Simulation summary

AlZr4N2S (P-6m2)
functional: r2SCAN meta-GGA
N quadrupolar coupling constant C_Q (absolute value): 0.039 MHz
frequency of the uppermost N NQR line: 0.029 MHz
zz component of the S electric-field-gradient tensor in its principal axis system: 4.22 ×10²¹ V/m²
EFG asymmetry parameter η at the S site: 0.00
S quadrupolar coupling constant C_Q (absolute value): 7.09 MHz
frequency of the uppermost S NQR line: 3.54 MHz